Simulation summary

Formula  Case  Method  Remark  log10 of the forward rate coefficient in s⁻¹ at 200 °C  log10 of the forward rate coefficient in s⁻¹ at 300 °C  log10 of the forward rate coefficient in s⁻¹ at 400 °C  Base-10 logarithm of the reaction probability per incident gas molecule at 300 °C, if not blocked by the layer
reaction Ta(CH₃)₃Cl₂* → Ta(CH₂)(CH₃)₂Cl₂* + H* on Al-terminated Al₃Ta(110) precovered with 5.0 C₂H₅ per nm²  in-plane cell area 1.4 nm²  harmonic transition-state theory on r²SCAN+rVV10//rev-vdW-DF2  the same calculation in rev-vdW-DF2 missed its lab check on clean surfaces' barriers; the layer rearranges into a higher form than its reference, and a lower one may exist; a lower path may have been missed; may be too fast, as any rise to the separated fragments isn't counted  -8.0  -4.6  -2.2  -18.0